DFT results

The F<sub>O</sub>-F<sub>O</sub> associate in monoclinic hafnium oxide (P2<sub>1</sub>/c, monoclinic) (charge -1, spin 1/2, on the O site with 3 Hf at a mean 2.08 Å and the O site with 3 Hf at a mean 2.08 Å, about C1 symmetry, nucleus: Hf with 6 O at 2.03 to 2.34 Å, 3.08 Å from the atom with the most spin) was studied in HSE06 (remark: hardly checked against measurements for such a metal; the orbital term is left out, and may be large; the isotropic part lacks core polarization), where its A<sub>iso</sub>(¹⁷⁷Hf) equals 6.27 MHz and its ¹⁷⁷Hf anisotropic hyperfine parameter b (A∥ = a + 2b) equals 4.42 MHz.